Simulation summary

[PBEsol+D3(BJ)] cesium lithium cadmium fluoride (CsLiCdF6) (P312): formation energy = -1.92 eV/atom
[DFT-PBEsol] beta-beryllia: formation energy = -2.80 eV/atom [experimental value: BeO (P63mc): formation enthalpy = -599 kJ/mol (298 K)]
[MACE-MPA-0 (machine-learned potential)] scandium potassium selenide (ScKSe2) (R3m): formation energy = -1.51 eV/atom
[hybrid DFT (HSE06)] intermetallic Y3Ru2Zn (P4/mmm) (remark: doubtful: it includes the strain energy of another functional's geometry): formation energy = -0.46 eV/atom
[DFT-PBEsol] cesium thallium iridium chloride (Cs2TlIrCl6) (Fm-3m): formation energy = -1.28 eV/atom
[PET-OMat-S (machine-learned potential)] TiRuNiZn (Pmmm): formation energy = -0.43 eV/atom
[hybrid DFT (HSE06)] Pb4SSe2Te (Cmmm): formation energy = -0.55 eV/atom
[N12] In2Al4P3As3 (P3m1): formation energy = -0.30 eV/atom